DFT results

| Crystal | Symmetry | Functional | Lowest optical phonon at the zone centre (negative if imaginary) [cm⁻¹] |
|---|---|---|---|
| La2PtPdP2 (lanthanum platinum palladium phosphide) | P-6m2 | hybrid DFT (HSE06) | 71.20 |